Calculated properties

Task: estimate the GW (G₀W₀@r2SCAN) result for AgTlI2 (I4/mcm, #140).
Answer: computed widest gap near the Fermi level 2.730 eV and computed gap between filled and empty levels 2.730 eV